Relaxed structures from a DFT study of SiCl4 adsorbed on Si-terminated TaSi2(10-12) precovered with 15.7 F per nm²

They can include metastable forms and reference structures, such as a clean host or a free molecule. Learned potentials proposed many of the starting structures, and made any amorphous part.

A slab (Cl4F24Si61Ta27), relaxed in rev-vdW-DF2 with the first 45 atoms held:
116
Lattice="14.3049 0 0 -4.6427 10.6756 0 0 0 27.5" pbc="T T F"
Si 10.787 1.638 6
Si 6.519 2.264 6.038
Si -0.298 5.197 6
Si 9.74 5.822 6.038
Si 2.923 8.755 6
Si -1.344 9.381 6.038
Si 13.721 0.529 6.488
Si 2.636 4.087 6.488
Si 5.857 7.646 6.488
Ta 8.317 0.564 6.88
Si 4.068 1.101 6.86
Ta 11.538 4.123 6.88
Si 7.289 4.66 6.86
Ta 0.454 7.681 6.88
Si 10.509 8.218 6.86
Ta 0.257 3.004 7.31
Ta 3.478 6.563 7.31
Ta 6.698 10.121 7.31
Ta 1.67 0.107 7.74
Ta 4.891 3.665 7.74
Ta 8.112 7.224 7.74
Si 9.069 3.049 7.759
Si -2.015 6.607 7.759
Si 1.205 10.166 7.759
Si 12.182 1.921 8.132
Si 1.098 5.48 8.132
Si 4.319 9.038 8.132
Si 6.761 2.045 8.581
Si 2.493 2.671 8.62
Si 9.981 5.604 8.581
Si 5.714 6.229 8.62
Si -1.103 9.162 8.581
Si 8.935 9.788 8.62
Si 9.695 0.936 9.069
Si -1.389 4.494 9.069
Si 1.831 8.053 9.069
Si 0.042 1.508 9.442
Si 3.263 5.067 9.442
Si 6.483 8.625 9.442
Ta 4.291 0.971 9.461
Ta 7.512 4.53 9.461
Ta 10.733 8.088 9.461
Ta 10.536 3.411 9.891
Ta -0.548 6.97 9.891
Ta 2.672 10.528 9.891
Ta 11.938 0.532 10.338
Si 5.058 3.479 10.303
Ta 0.85 4.095 10.326
Ta 4.083 7.659 10.326
Si -2.835 10.54 10.329
Si 8.283 6.994 10.374
Si 8.179 2.338 10.721
Si 0.296 9.452 10.675
Si 11.368 5.883 10.752
Si 2.696 2.455 11.191
Si 5.981 6.045 11.172
Si 9.192 9.564 11.181
Si 12.795 3.114 11.258
Si 1.681 6.646 11.252
Si 4.947 10.248 11.311
Si 8.91 4.93 11.642
Si -2.197 8.42 11.614
Si 5.593 1.372 11.722
Ta 3.569 4.987 11.933
Ta 0.343 1.367 11.966
Ta 6.77 8.454 11.979
Si 10.299 1.996 12.121
Si -0.791 5.476 12.139
Si 2.421 9.018 12.067
Ta 3.327 0.178 12.357
Ta 6.535 3.775 12.417
Ta 9.834 7.371 12.482
Ta 0.04 8.027 12.801
Si 12.37 0.686 12.936
Ta 7.878 0.992 12.884
Ta 11.112 4.425 12.883
Si 4.446 8.04 13.036
Si 1.313 4.501 13.072
Si 4.049 2.857 13.193
F 0.812 2.916 13.623
F 3.999 6.442 13.629
Si 1.013 10.375 13.644
F 7.289 9.891 13.7
Si 7.091 6.905 14.031
Si -3.843 10.648 14.05
F 6.988 2.668 14.125
F 6.647 5.258 14.103
F 9.874 9.07 14.139
Si 12.191 2.544 14.268
F 8.7 6.633 14.439
F -2.201 10.297 14.373
Si -2.856 6.958 14.541
F 9.488 3.851 14.615
F 1.165 7.225 14.605
F -1.315 7.657 14.574
Si 3.914 9.804 14.622
F 3.614 2.351 14.679
Si 9.177 2.203 14.839
F 11.809 5.378 14.92
Si 1.269 5.634 15.134
F 5.415 0.212 15.165
F 10.779 1.927 15.427
F 0.38 0.458 15.509
F -1.137 2.739 15.529
F 6.533 7.34 15.465
F 5.22 10.009 15.554
F 2.873 9.118 15.653
F 2.614 5.629 15.972
F 10.962 7.471 15.972
F 0.061 5.524 16.16
F 8.474 2.217 16.27
Cl 1.718 2.745 17.501
Cl 5.063 2.69 17.561
Cl -1.324 10.518 17.664
Si 3.367 1.795 18.241
Cl 3.326 1.896 20.273

A slab (Cl4F24Si61Ta27), relaxed in rev-vdW-DF2 with the first 45 atoms held:
116
Lattice="14.3049 0 0 -4.6427 10.6756 0 0 0 27.5" pbc="T T F"
Si 10.787 1.638 6
Si 6.519 2.264 6.038
Si -0.298 5.197 6
Si 9.74 5.822 6.038
Si 2.923 8.755 6
Si -1.344 9.381 6.038
Si 13.721 0.529 6.488
Si 2.636 4.087 6.488
Si 5.857 7.646 6.488
Ta 8.317 0.564 6.88
Si 4.068 1.101 6.86
Ta 11.538 4.123 6.88
Si 7.289 4.66 6.86
Ta 0.454 7.681 6.88
Si 10.509 8.218 6.86
Ta 0.257 3.004 7.31
Ta 3.478 6.563 7.31
Ta 6.698 10.121 7.31
Ta 1.67 0.107 7.74
Ta 4.891 3.665 7.74
Ta 8.112 7.224 7.74
Si 9.069 3.049 7.759
Si -2.015 6.607 7.759
Si 1.205 10.166 7.759
Si 12.182 1.921 8.132
Si 1.098 5.48 8.132
Si 4.319 9.038 8.132
Si 6.761 2.045 8.581
Si 2.493 2.671 8.62
Si 9.981 5.604 8.581
Si 5.714 6.229 8.62
Si -1.103 9.162 8.581
Si 8.935 9.788 8.62
Si 9.695 0.936 9.069
Si -1.389 4.494 9.069
Si 1.831 8.053 9.069
Si 0.042 1.508 9.442
Si 3.263 5.067 9.442
Si 6.483 8.625 9.442
Ta 4.291 0.971 9.461
Ta 7.512 4.53 9.461
Ta 10.733 8.088 9.461
Ta 10.536 3.411 9.891
Ta -0.548 6.97 9.891
Ta 2.672 10.528 9.891
Ta 11.931 0.507 10.287
Si 5.044 3.462 10.332
Ta 0.852 4.089 10.323
Ta 4.085 7.645 10.338
Si 8.277 6.983 10.384
Si -2.801 10.549 10.372
Si 8.164 2.338 10.693
Si 0.302 9.452 10.664
Si 11.362 5.894 10.757
Si 12.8 3.098 11.132
Si 2.751 2.45 11.231
Si 5.957 6.017 11.176
Si 1.711 6.59 11.229
Si 9.189 9.581 11.212
Si 4.925 10.233 11.306
Si 5.653 1.38 11.593
Si -2.219 8.477 11.64
Si 8.915 4.914 11.68
Ta 0.321 1.432 12.026
Ta 3.551 4.841 12.018
Ta 6.759 8.465 11.98
Si 2.432 8.979 12.021
Si 10.303 1.96 12.087
Si -0.821 5.517 12.097
Ta 3.44 0.187 12.408
Ta 6.587 3.787 12.407
Ta 9.831 7.374 12.495
Si 12.287 0.76 12.825
Ta 0.047 8 12.759
Ta 7.886 1.034 12.894
Ta 11.208 4.378 12.869
Si 1.082 4.272 13.029
Si 4.47 7.916 13.018
Si -1.048 2.963 13.745
F 3.998 6.397 13.687
F 7.194 10.057 13.717
Si 1.148 10.242 13.7
Si 7.132 6.928 14.03
Si 0.818 0.011 14.114
F 3.979 1.615 14.09
F 7.01 2.687 14.068
F 6.691 5.288 14.098
F 9.842 9.11 14.122
Si 3.691 3.301 14.208
Si 3.932 9.77 14.315
F -2.214 10.216 14.357
F 8.732 6.64 14.459
Si -2.834 6.946 14.511
F 1.169 7.153 14.528
F -1.292 7.64 14.546
F 9.973 3.581 14.634
Si 9.449 1.963 14.846
F 11.834 5.362 14.886
Si 1.173 5.542 15.021
F 2.342 3.022 15.106
F 10.828 1.29 15.335
F -0.898 2.78 15.346
F 4.753 3.682 15.346
F 1.06 10.188 15.327
F 6.562 7.401 15.449
F 0.431 0.401 15.607
F 2.526 5.551 15.853
F 10.984 7.454 15.943
F 4.155 9.544 15.888
F -0.01 5.487 16.074
F 8.618 2.167 16.193
Cl -1.295 9.589 17.6
Cl 5.417 1.514 17.89
Cl 2.138 1.935 18.245
Si 3.698 0.672 18.576
Cl 3.87 0.299 20.57

A slab (Cl4F24Si61Ta27), relaxed in rev-vdW-DF2 with the first 45 atoms held:
116
Lattice="14.3049 0 0 -4.6427 10.6756 0 0 0 27.5" pbc="T T F"
Si 10.787 1.638 6
Si 6.519 2.264 6.038
Si -0.298 5.197 6
Si 9.74 5.822 6.038
Si 2.923 8.755 6
Si -1.344 9.381 6.038
Si 13.721 0.529 6.488
Si 2.636 4.087 6.488
Si 5.857 7.646 6.488
Ta 8.317 0.564 6.88
Si 4.068 1.101 6.86
Ta 11.538 4.123 6.88
Si 7.289 4.66 6.86
Ta 0.454 7.681 6.88
Si 10.509 8.218 6.86
Ta 0.257 3.004 7.31
Ta 3.478 6.563 7.31
Ta 6.698 10.121 7.31
Ta 1.67 0.107 7.74
Ta 4.891 3.665 7.74
Ta 8.112 7.224 7.74
Si 9.069 3.049 7.759
Si -2.015 6.607 7.759
Si 1.205 10.166 7.759
Si 12.182 1.921 8.132
Si 1.098 5.48 8.132
Si 4.319 9.038 8.132
Si 6.761 2.045 8.581
Si 2.493 2.671 8.62
Si 9.982 5.604 8.581
Si 5.714 6.229 8.62
Si -1.103 9.162 8.581
Si 8.935 9.788 8.62
Si 9.695 0.936 9.069
Si -1.389 4.494 9.069
Si 1.831 8.053 9.069
Si 0.042 1.508 9.442
Si 3.263 5.067 9.442
Si 6.483 8.625 9.442
Ta 4.291 0.971 9.461
Ta 7.512 4.53 9.461
Ta 10.733 8.088 9.461
Ta 10.536 3.411 9.891
Ta -0.548 6.97 9.891
Ta 2.672 10.528 9.891
Ta 11.924 0.515 10.283
Si 5.029 3.45 10.345
Ta 0.846 4.078 10.28
Ta 4.097 7.656 10.308
Si 8.278 7.019 10.353
Si -2.83 10.554 10.352
Si 8.174 2.338 10.747
Si 11.349 5.89 10.721
Si 0.296 9.455 10.703
Si 2.751 2.484 11.191
Si 12.802 3.078 11.241
Si 5.952 6.034 11.177
Si 1.74 6.664 11.187
Si 9.182 9.612 11.189
Si 4.923 10.247 11.256
Si 8.918 4.93 11.62
Si 5.678 1.382 11.668
Si -2.224 8.491 11.673
Ta 6.772 8.519 11.922
Ta 0.334 1.389 11.978
Ta 3.545 4.933 11.977
Si 10.321 1.901 12.101
Si -0.852 5.44 12.103
Si 2.479 9.026 12.12
Ta 3.311 0.244 12.405
Ta 6.637 3.85 12.413
Ta 9.769 7.37 12.42
Ta 11.141 4.381 12.842
Ta 0.084 7.945 12.794
Ta 7.89 0.94 12.918
Si 1.212 4.518 12.894
Si 12.373 0.89 13.01
Si 4.511 7.997 13.004
Si 7.121 6.383 13.515
Si 0.938 10.263 13.488
F 0.799 2.991 13.608
F 4.011 6.426 13.561
F 7.267 10.008 13.592
Si -3.885 10.572 14.037
F 3.47 1.799 14.13
Si 3.878 3.44 14.062
F 9.852 8.988 14.138
Si -2.704 6.519 14.183
F 8.674 6.644 14.256
F -1.377 7.567 14.436
F -2.265 10.167 14.353
F 5.478 3.241 14.48
Si 8.09 3.597 14.511
F 9.638 4.241 14.521
Si 4.211 9.782 14.579
F 6.232 0.585 14.677
F 12.15 1.472 14.755
F 8.577 2.009 14.842
Si 1.223 6.673 14.802
F 6.297 6.443 14.918
Si 12.16 3.267 15.034
F 0.356 0.421 15.491
F 3.261 3.887 15.467
F 5.5 9.973 15.521
F 2.586 6.62 15.614
F 3.099 9.262 15.639
F -0.68 3.374 15.655
F 11.108 6.592 15.714
F 0.207 5.968 15.825
F 7.627 4.018 15.976
F 11.212 3.196 16.319
Cl -0.21 9.455 16.903
Cl 2.586 1.41 17.699
Cl 5.899 1.674 17.695
Si 4.328 0.448 18.098
Cl -0.256 10.533 20.038

A slab (F24Si60Ta27), relaxed in rev-vdW-DF2 with the first 45 atoms held:
111
Lattice="14.3049 0 0 -4.6427 10.6756 0 0 0 27.5" pbc="T T F"
Si 10.787 1.638 6
Si 6.519 2.264 6.038
Si -0.298 5.197 6
Si 9.74 5.822 6.038
Si 2.923 8.755 6
Si -1.344 9.381 6.038
Si 13.721 0.529 6.488
Si 2.636 4.087 6.488
Si 5.857 7.646 6.488
Ta 8.317 0.564 6.88
Si 4.068 1.101 6.86
Ta 11.538 4.123 6.88
Si 7.289 4.66 6.86
Ta 0.454 7.681 6.88
Si 10.509 8.218 6.86
Ta 0.257 3.004 7.31
Ta 3.478 6.563 7.31
Ta 6.698 10.121 7.31
Ta 1.67 0.107 7.74
Ta 4.891 3.665 7.74
Ta 8.112 7.224 7.74
Si 9.069 3.049 7.759
Si -2.015 6.607 7.759
Si 1.205 10.166 7.759
Si 12.182 1.921 8.132
Si 1.098 5.48 8.132
Si 4.319 9.038 8.132
Si 6.761 2.045 8.581
Si 2.493 2.671 8.62
Si 9.981 5.604 8.581
Si 5.714 6.229 8.62
Si -1.103 9.162 8.581
Si 8.935 9.788 8.62
Si 9.695 0.936 9.069
Si -1.389 4.494 9.069
Si 1.831 8.053 9.069
Si 0.042 1.508 9.442
Si 3.263 5.067 9.442
Si 6.483 8.625 9.442
Ta 4.291 0.971 9.461
Ta 7.512 4.53 9.461
Ta 10.733 8.088 9.461
Ta 10.536 3.411 9.891
Ta -0.548 6.97 9.891
Ta 2.672 10.528 9.891
Ta 11.932 0.507 10.284
Si 5.044 3.462 10.334
Ta 0.851 4.091 10.323
Ta 4.085 7.645 10.336
Si 8.277 6.982 10.385
Si -2.805 10.547 10.367
Si 8.165 2.338 10.69
Si 0.299 9.453 10.664
Si 11.361 5.895 10.757
Si 12.8 3.098 11.131
Si 2.749 2.454 11.225
Si 5.955 6.015 11.175
Si 1.712 6.591 11.232
Si 9.189 9.58 11.211
Si 4.924 10.233 11.305
Si 5.648 1.375 11.604
Si -2.218 8.474 11.642
Si 8.915 4.913 11.681
Ta 0.322 1.431 12.025
Ta 3.549 4.843 12.02
Ta 6.76 8.465 11.977
Si 2.433 8.98 12.024
Si 10.304 1.957 12.087
Si -0.822 5.521 12.099
Ta 3.422 0.191 12.399
Ta 6.59 3.783 12.409
Ta 9.83 7.374 12.495
Si 12.288 0.756 12.822
Ta 0.051 8.004 12.763
Ta 7.886 1.035 12.889
Ta 11.208 4.377 12.87
Si 1.081 4.275 13.028
Si 4.476 7.923 13.018
Si -1.049 2.963 13.742
F 3.999 6.401 13.682
F 7.194 10.051 13.708
Si 1.113 10.268 13.71
Si 7.13 6.93 14.028
Si 0.814 0.008 14.112
F 3.924 1.62 14.072
F 7.025 2.689 14.071
F 6.688 5.29 14.097
F 9.83 9.111 14.123
Si 3.681 3.307 14.22
Si 3.834 9.746 14.314
F -2.221 10.201 14.354
F 8.729 6.64 14.46
Si -2.834 6.949 14.513
F 1.168 7.156 14.53
F -1.29 7.639 14.547
F 9.99 3.561 14.638
Si 9.46 1.943 14.84
F 11.832 5.364 14.886
Si 1.181 5.544 15.021
F 2.343 3.05 15.142
F 10.834 1.256 15.326
F -0.908 2.775 15.342
F 4.769 3.645 15.346
F 0.938 10.383 15.326
F 6.558 7.406 15.446
F 0.438 0.405 15.606
F 2.539 5.569 15.845
F 10.986 7.461 15.943
F 3.826 9.433 15.888
F 0.001 5.481 16.076
F 8.633 2.14 16.189
